PBEsol+DMFT gives TiSn3SSe7 (P3m1, #156) (at 4 gigapascals) a largest lasting moment of a d shell in the paramagnet of 0.044 μB and a largest instantaneous moment of a d shell of 1.452 μB.

PBEsol gives SmIr3B (Pm-3m, #221) (biaxial ε_∥ = -0.75%, (001) plane) a density of 16.60 g/cm³, a mean distance to the nearest neighbour of 2.267 Å, a shortest distance from B to its first shell of neighbours of 2.089 Å, a longest distance from B to its first shell of neighbours of 2.114 Å and a strain normal to the (001) plane of 0.477 %.

HSE06+D3(BJ) gives C7H5NS5 (P-1, #2) (remark: doubtful: the cells may differ in a second way, such as a distortion that only some of them made, so their differences needn't come from the stated change) a mean electron mass of 1.51 m_e.

OFR2 gives fct PtFe (remark: not the ground state) a calculated band gap of 0.00 eV.

PBEsol gives Ni4Cu5 (I4/mmm, #139) an elastic constant C13 of 167.4 GPa, an elastic constant C33 of 247.3 GPa, an elastic constant C44 of 114.1 GPa, a largest spin moment on one atom of 0.123 μB, a Poisson's ratio (Hill average) of 0.330 and a longitudinal speed of sound in a polycrystal of 5.595 km/s.

rev-vdW-DF2 gives SnTa2S2Se4 (P3m1) a calculated band gap of 0.00 eV.

PET-OMat-S (machine-learned potential) predicts that IrRhNi4Al6 (I4mm, #107) has a shear modulus (Hill average) of 59.91 GPa, a Young's modulus (Hill average) of 161.0 GPa, an elastic constant C11 of 288.6 GPa, an elastic constant C12 of 66.77 GPa, an elastic constant C13 of 157.7 GPa and an elastic constant C33 of 206.9 GPa.

MACE-MPA-0+D3(BJ) (machine-learned potential) predicts that Ge2Sn2S5Se3 (P3m1, #156) (at 2 gigapascals) has a volume of 20.8 Å³/atom.